formula  space group  case  theory  remark  surface energy [J/m2]
MgZr3N  Pm-3m  (110) surface, ending in half a plane of Zr over MgZrN  DFT-r2SCAN  -  2.05
Ba$_2$Cu$_2$O$_3$  C2/m  (001) face, O termination above Ba  DFT-r2SCAN  The ionisation energy lies outside the usual range, so it may be wrong  0.57
Ba$_4$Mn$_3$O$_{12}$Sc  R$\bar{3}$m  (10$\bar{1}$1) face, half a plane of Sc termination above Ba  DFT-r2SCAN  -  1.09
W2N  P63/mmc  (10-11) surface, ending in N over W  DFT-r2SCAN  -  3.27
Tl2CdGeTe4  I-42m  (110) surface, ending in half a plane of Tl over Te  r2SCAN+rVV10  -  0.31
Ga$_3$IrY$_3$  C2/m  (20$\bar{1}$) face, Y termination above Y and Ga  DFT-r2SCAN  -  0.95
MgCd4O5  I-4  (210) surface, ending in O over MgCd4O3  DFT-r2SCAN  -  1.03
B$_2$S$_6$Sr$_3$  C2/c  (001) face, S termination above Sr  DFT-r2SCAN  -  0.32
BiO$_6$Sr$_4$  R$\bar{3}$c  (11$\bar{2}$0) face, half a plane of Sr$_2$Bi$_2$ termination above 2 O  DFT-r2SCAN  -  0.57
GeAsTe2  Pmmm  (111) surface, ending in half a plane of GeTe over AsTe  r2SCAN+rVV10  -  0.29
Cs$_2$F$_6$KV  R$\bar{3}$m  (10$\bar{1}$1) face, half a plane of K termination above Cs  r2SCAN+U  -  0.37
K2S3  Cmc21  (010) surface, ending in S over 2 S  r2SCAN+rVV10  -  0.41
AlGeSc  Cmcm  (001) face, half a plane of Al termination above ScGe  DFT-r2SCAN  -  1.21
As$_2$CrTi  P$\bar{3}$m1  (01$\bar{1}$1) face, Cr termination above 2 As  DFT-r2SCAN  -  1.24
HfOZr  P2$_1$/c  (100) face, Hf termination above O  DFT-r2SCAN  -  1.91
InS$_3$Si  P$\bar{3}$1m  (10$\bar{1}$3) face, S termination above S, half a plane of Si, S, In, S and S  r2SCAN+rVV10  -  0.33
LaB6  Pm-3m  (100) surface, ending in half a plane of La over B  DFT-r2SCAN  -  2.47
HoPt$_2$Si  Pnma  (101) face, Ho termination above Ho and Pt$_2$Si  DFT-r2SCAN  -  1.49
Cr$_5$S$_8$  C2/m  (20$\bar{1}$) face, half a plane of Cr termination above 3 S  DFT-r2SCAN  -  0.64
Au$_2$F$_8$Mg  P2$_1$/c  (010) face, F termination above AuF$_2$ (out of AuF$_3$), F (out of AuF$_3$) and Mg  DFT-r2SCAN  -  0.28
PdSbZr  Pnma  (001) face, Pd termination above Sb  DFT-r2SCAN  -  1.32
Sc$_2$Si$_4$V$_3$  P4$_1$2$_1$2  (001) face, half a plane of V termination above Sc  DFT-r2SCAN  -  2.29
1T-LiTiS2  P-3m1  (10-12) surface, ending in S over LiTi  DFT-r2SCAN  -  0.54
antiperovskite Mg$_3$NSb  -  (110) face, half a plane of Mg termination above MgSbN  DFT-r2SCAN  -  1.08